Calculations on Se substituting for S in Nb2SC MAX phase [P63/mmc] (1 in 8) with DFT-r2SCAN yield a density of states N(E) averaged over approximately E_F ± 0.4 eV of 0.426 states/eV per atom.

With r2SCAN+SOC, we obtain for Se substituting for Te in Cu3NiTe4 [P-43m] (1 in 16) a density of states N(E) averaged over approximately E_F ± 0.4 eV of 0.715 states/eV per atom.

Calculations on an Ag substitutional on Pt (Ag_Pt) in Pt2 Sn1 Y2 [P4/mbm] (1 in 12) with DFT-HSE06 yield a density of states N(E) averaged over approximately E_F ± 0.4 eV of 0.393 states/eV per atom.

With vdW-DF3-opt1, we obtain for SrCaAuZn3 [Cm] a density of states N(E) averaged over approximately E_F ± 0.4 eV of 0.587 states/eV per atom.

Calculations on a neutral Te antisite on the Bi site (Te_Bi) (site 1 of 2) in Bi4 In1 Te7 [P-3m1] (36-atom cell) with DFT (LDA) (remark: doubtful: the average over energy may be far from the value at the Fermi level itself, and can even change the other way) yield a density of states N(E) averaged over approximately E_F ± 0.4 eV of 0.225 states/eV per atom.

Calculations on Mn5Si3-type Zr5Si3 [P6_3/mcm] with HSE12s yield a density of states N(E) averaged over approximately E_F ± 0.4 eV of 0.397 states/eV per atom.

Calculations on r-TiAl2 with SOGGA yield a density of states N(E) averaged over approximately E_F ± 0.4 eV of 0.453 states/eV per atom.

Calculations on a Bi substitutional on Nb (Bi_Nb) (site 1 of 2) in Hf1 N6 Nb4 Ta1 [P-6m2] (25% Bi) with DFT (LDA) yield a density of states N(E) averaged over approximately E_F ± 0.4 eV of 0.272 states/eV per atom.

Calculations on a neutral Ti-site vacancy (V_Ti) in Al5 Co4 Ti1 [P4/mmm] (40-atom cell) with DFT-r2SCAN yield a density of states N(E) averaged over approximately E_F ± 0.4 eV of 0.500 states/eV per atom.

With r2SCAN+D3(BJ)-ATM, we obtain for C1 Mo6 N3 Ti2 [C2] a density of states N(E) averaged over approximately E_F ± 0.4 eV of 0.441 states/eV per atom.

Calculations on Br2 I1 Zr1 [Cmcm] with r2SCAN+rVV10 (remark: doubtful: the cell's symmetry or starting geometry may have kept it from a lower structure) yield a density of states N(E) averaged over approximately E_F ± 0.4 eV of 0.560 states/eV per atom.

Calculations on a neutral Nb-site vacancy (V_Nb) (site 3 of 3) in N6 Nb5 Zr1 [P-6m2] (48-atom cell) with DFT-HSE06 yield a density of states N(E) averaged over approximately E_F ± 0.4 eV of 0.206 states/eV per atom.

Calculations on Co1 Pb1 Sn1 [P4/mbm] with DFT-r2SCAN yield a density of states N(E) averaged over approximately E_F ± 0.4 eV of 0.695 states/eV per atom.

Calculations on Au4 In3 Sn3 [P3m1] with BEEF-vdW yield a density of states N(E) averaged over approximately E_F ± 0.4 eV of 0.384 states/eV per atom.

With TASK, we obtain for Ir6 Mo1 V1 [P-6m2] a density of states N(E) averaged over approximately E_F ± 0.4 eV of 0.511 states/eV per atom.

With DFT-PBEsol, we obtain for As1 Bi2 P1 Sc4 [P2/m] a density of states N(E) averaged over approximately E_F ± 0.4 eV of 0.397 states/eV per atom.

With BEEF-vdW, we obtain for a La substitutional on U (La_U) in C2 Pt1 U2 [I4/mmm] (1 in 10) a density of states N(E) averaged over approximately E_F ± 0.4 eV of 1.560 states/eV per atom, a spin polarization around the Fermi energy of 66.91 %, a total spin magnetic moment of the cell of 12.68 Bohr magnetons and a largest atomic spin magnetic moment of 1.493 Bohr magnetons.

Calculations on a neutral Bi-on-As antisite in Pd5BiAs [P4/mmm] (28-atom cell) with DFT (LDA) yield a density of states N(E) averaged over approximately E_F ± 0.4 eV of 0.515 states/eV per atom.

Calculations on Ga6 Hf1 Zr1 [P4/mmm] with HSE12s yield a density of states N(E) averaged over approximately E_F ± 0.4 eV of 0.343 states/eV per atom.

Calculations on C54 titanium disilicide [Fddd] with TPSS yield a density of states N(E) averaged over approximately E_F ± 0.4 eV of 0.363 states/eV per atom.

Calculations on Al1 Co2 Si2 [P-3m1] with r2SCAN+SOC yield a density of states N(E) averaged over approximately E_F ± 0.4 eV of 0.323 states/eV per atom.

With DFT-PBEsol, we obtain for Mn5Si3-type pentaniobium trisilicide a density of states N(E) averaged over approximately E_F ± 0.4 eV of 0.706 states/eV per atom.

With OFR2, we obtain for a Sn substitutional on As (Sn_As) (next to 1 As and 3 Re) in As7 Re3 [Im-3m] (1 in 28) a density of states N(E) averaged over approximately E_F ± 0.4 eV of 0.418 states/eV per atom.

Calculations on B2 PdCu with rSCAN (remark: doubtful: the average over energy may be far from the value at the Fermi level itself, and can even change the other way) yield a density of states N(E) averaged over approximately E_F ± 0.4 eV of 1.080 states/eV per atom.

Calculations on a Ga substitutional on Al (Ga_Al) (site 2 of 3) in Al3 Ni1 Pt2 [R3m] (4.76% Ga) with DFT-r2SCAN yield a density of states N(E) averaged over approximately E_F ± 0.4 eV of 0.473 states/eV per atom.

With r2SCAN+D3(BJ)-ATM, we obtain for a Bi substitutional on S (Bi_S) (next to 1 Mo and 2 Ti) in Mo3 S2 Se6 Ti1 [Cm] (1 in 4) a density of states N(E) averaged over approximately E_F ± 0.4 eV of 0.290 states/eV per atom.

With DFT-r2SCAN, we obtain for a neutral Ga antisite on the Ir site (Ga_Ir) (8-fold site) in Ga2 Ir3 La3 [P2_1/m] (32-atom cell) a density of states N(E) averaged over approximately E_F ± 0.4 eV of 0.620 states/eV per atom.

With WC, we obtain for As2 Ba1 Hf1 [P6_3/mmc] a density of states N(E) averaged over approximately E_F ± 0.4 eV of 0.201 states/eV per atom.

Calculations on an Ir substitutional on Cu (Ir_Cu) in eta-carbide-type Ti4Cu2O (1 in 8) with DFT-PBEsol yield a density of states N(E) averaged over approximately E_F ± 0.4 eV of 0.893 states/eV per atom, a total spin magnetic moment of the cell of 0.000 Bohr magnetons and a largest atomic spin magnetic moment of 0.000 Bohr magnetons.

With HSE06+D3(BJ), we obtain for a vanadium substitutional on Ta (site 2 of 2) in S8 Se2 Ta2 W3 [P1] (1 in 4) (remark: doubtful: the average over energy may be far from the value at the Fermi level itself, and can even change the other way) a density of states N(E) averaged over approximately E_F ± 0.4 eV of 0.133 states/eV per atom.

Calculations on Ir5Rh4Co [P4/mmm] with vdW-DF-cx yield a density of states N(E) averaged over approximately E_F ± 0.4 eV of 1.236 states/eV per atom, a spin polarization around the Fermi energy of -2.46 % and a largest atomic spin magnetic moment of 1.171 Bohr magnetons.

Calculations on Sb substituting for Sn in CoSn2 [I4/mcm] (6.25% Sb) with DFT-HSE06 yield a density of states N(E) averaged over approximately E_F ± 0.4 eV of 0.338 states/eV per atom.